| Formula | Space group | System | Method | Remark | Result |
|---|---|---|---|---|---|
| NbW8 | I4/mmm, No. 139 | - | r²SCAN | - | density of states within about 0.2 eV of the Fermi level 0.383 states/eV per atom |
| TiVC(110) surface | I-42d, No. 122 | 7.3-Å-thick slab | v2-sregTM | doubtful: the cells may be in different spin or electronic states, so their differences needn't come from the stated change | density of states within about 0.2 eV of the Fermi level 0.768 states/eV per atom |
| PdNiGeSi(100) surface | Pmn21, No. 31 | 10.0-Å-thick slab | r²SCAN | - | density of states within about 0.2 eV of the Fermi level 0.326 states/eV per atom |
| CrRu5Si4 | P4/mmm | (101) surface, 8.5 Å film | MS0 | not the ground state; doubtful | density of states within about 0.2 eV of the Fermi level 0.486 states/eV per atom; spin polarisation near the Fermi level 13.72 %; largest spin moment on one atom 2.953 μB |